Calculated properties

Formula  Space group  System  experiment  Theory  Electron effective mass m* [m_e]
Sr2Zr3O8  C2/m  at 4 GPa  -  LDA  1.22
SiO2  P6322  -0.8% uniaxial strain along [11-20]  SiO2 (amorphous): electron mass 0.5 m_e (film, tunnelling effective mass, thermally grown thin oxide, Fowler-Nordheim tunnelling)  TASK  0.59